Simulation summary

At the B3LYP-D4/C-PCM with 12 explicit outer waters level, aqueous [MoO2(PO4)(OH)(H2O)]²⁻ (octahedral, singlet, ligand bound by 2 phosphoryl O; ligand, in any protonation state: phosphate) shows a dav(Mo–O_phosphoryl) of 2.096 Å, a ⟨r(Mo–O_oxo)⟩ of 1.713 Å, an average Mo–O(hydroxide) bond length of 1.893 Å, a d_avg(Mo–OH₂) of 2.609 Å, a total number of HBs donated to the outer solvating waters of 2 and a number of hydrogen bonds accepted from outer-sphere water molecules of 10.